Simulation summary

Task: estimate the DFT-PBEsol result for Be9MgGa2 (P-62m) (remark: doubtful: the cell and its end members may not have kept one structure).
Answer: mixing energy relative to Be3Mg and Be3Ga in the P-6m2 structure -48.11 meV/atom

Q: What does PBEsol+D3(BJ) give for the Si_Sb defect in AuSb2 (Pa-3) (1 out of 16)?
A: The DOS near EF (about ±0.4 eV) is 0.403 states/eV per atom.

Task: estimate the HSE06@PBE result for the Hf3ZrO8(010) surface (Immm) (t_film = 10.3 Å).
Answer: electron affinity (EA) 3.66 eV

Q: What does r2SCAN+rVV10 give for a sheet of SnPtS4 (P2/m) (1 layer) (remark: doubtful: it includes the strain energy of another functional's geometry)?
A: The ΔHf is -0.49 eV atom⁻¹.

Q: What does DFT-HSE06 give for the KNa2Cl3(010) surface (Immm) (t_film = 11.8 Å)?
A: The IP is 7.40 eV.

Task: estimate the DFT-PBE result for the RbAlO2(100) surface (Pna2_1) (t_film = 8.5 Å).
Answer: IP 3.10 eV

Q: What does DFT-PBE give for the ilmenite-type MgGeO3(0001) surface (t_film = 13.9 Å)?
A: The surface energy is 0.89 J/m2.

Q: What does revPBE+D3(BJ) give for the SnCuO2(100) surface (P4/nmm) (t_film = 3.8 Å) (remark: doubtful: it includes the strain energy of another functional's geometry)?
A: The surface energy is 0.64 J/m2.

Q: What does optB86b-vdW give for a sheet of WMoS2Te2 (under +2.4% of biaxial strain in its plane)?
A: The theoretical largest spacing between adjacent energy levels near the Fermi level is 1.171 eV and the theoretical occupied-unoccupied gap is 1.171 eV.

Task: estimate the SCAN result for the Pd_Te^{0} defect in Pd2TeSe3 (P2_1) (24-atom simulation cell, with respect to the elemental phases) (remark: doubtful: it includes the strain energy of another functional's geometry).
Answer: energy of formation 2.00 eV

Task: estimate the DFT-PBEsol result for Sb substituting for Ge in α-GeTe (R3m) (25% Sb).
Answer: theoretical occupied-unoccupied gap 0.000 eV

Q: What does DFT (LDA) give for the V_Ta^{0} defect in TiTaAl6 (Cmmm) (32-atom simulation cell, with respect to the elemental phases)?
A: The energy of formation is 2.22 eV.